Calculated properties

ordered Sn0.2Si0.8C (space group R3m), boron substitutional on carbon (site 4 of 5), 1 out of 15 | PBE | substitution energy: 1.50 eV
3C-Ag, neutral interstitial carbon, 27-atom simulation cell | WC (remark: doubtful) | density of states within about 0.4 eV of the Fermi level: 0.311 states/eV per atom
ordered Cs0.25K0.75I0.25Br0.75 (space group Pm-3m), neutral potassium vacancy, 32-atom simulation cell | PW91 | net spin moment of the cell: 0.992 μB | largest spin moment on one atom: 0.083 μB
KMo3S3 (space group P63/m) | r²SCAN | calculated gap between filled and empty levels: 0.000 eV
Al2NP (space group P3m1), (11-20) surface, 8.6 Å thick layer | PET-OMAD-S (machine-learned potential) | surface energy: 0.44 J/m2
Sn2PtS4Se2 (space group C2/m), 2D slab, 1L | optB88-vdW (remark: doubtful: it includes the strain energy of another functional's geometry) | formation energy: -0.35 eV/atom
ordered Cd0.25Hg0.5Zn0.25S (space group Amm2) | Stillinger-Weber (force field) | bulk modulus: 67 GPa
HfS2, sheet | TPSS | electron affinity: 5.12 eV
ordered Ga0.25Al0.75 (space group P21/m), (100) surface, 19.9 Å thick layer | PBEsol+D3(BJ) | density of states within about 0.2 eV of the Fermi level: 0.398 states/eV per atom
TiMoRe2 (space group Fm-3m), (110) surface, 6.6 Å thick layer | r2SCAN+SOC | density of states within about 0.2 eV of the Fermi level: 1.044 states/eV per atom
Cu4SnN4 (space group P-43m) | PBE | Poisson's ratio (Hill average): 0.338
GeP3 (space group R-3m), (10-11) surface, 5.1 Å film | PBE | work function: 4.03 eV
ordered Sn0.5Ge0.5O2 (space group Pmn21) | PBEsol | lattice constant a: 3.066 Å | lattice constant b: 9.233 Å | lattice constant c: 4.575 Å
Mg2PdZn (space group P4/mmm), (110) surface, 9.1 Å thick layer | PBEsol | surface energy: 1.07 J/m2
CsCl-type CoAl, (110) surface, 10.0 Å thick layer | PBE | density of states within about 0.2 eV of the Fermi level: 0.587 states/eV per atom
InGa2PAs2 (space group P3m1), selenium substitutional on arsenic (next to 1 Ga and 3 In), doped with 25% selenium | HSE06 (remark: doubtful) | net spin moment of the cell: 0.492 μB | largest spin moment on one atom: 0.070 μB
AgCl, (001) film, about 11 Å thick, with K for the outermost Ag | vdW-DF-cx | ionization potential: 3.14 eV
hexagonal TaSi2, (0001) surface, 11.0 Å thick layer | SevenNet-l3i5 (machine-learned potential) | surface energy: 1.72 J/m2
Ru2IrCo (space group P3m1), gold substitutional on ruthenium (site 2 of 6), doped with 16.7% gold | PBE | density of states within about 0.4 eV of the Fermi level: 1.112 states/eV per atom | spin polarisation near the Fermi level: -1.68 % | net spin moment of the cell: 4.745 μB | largest spin moment on one atom: 1.794 μB
WVS4 (space group P-6m2), neutral sulfur vacancy (next to 3 V), vs. pure elements, 24 atoms/cell | PBE+D3(BJ) | formation energy: 2.08 eV
ordered Ga1.5Al0.5O3 (space group R3), neutral gallium-on-aluminum antisite, vs. pure elements, 40 atoms/cell | LDA (remark: doubtful: it includes the strain energy of another functional's geometry) | formation energy: 2.98 eV
NaCl-type KI | r²SCAN | lattice constant a: 7.095 Å [experiment: a = 7.05 Å (298 K)]
ordered NbAs0.5P0.5 (space group Cm) | PET-OMat-S (machine-learned potential) | shear modulus (Hill average): 96.86 GPa | Young's modulus (Hill average): 244.7 GPa | Poisson's ratio (Hill average): 0.263 | longitudinal speed of sound in a polycrystal: 6.505 km/s | transverse speed of sound in a polycrystal: 3.689 km/s | elastic Debye temperature: 474.8 K
IrPtGe2 (space group Pmn21), (100) surface, 5.5 Å thick layer | PBEsol | work function: 4.78 eV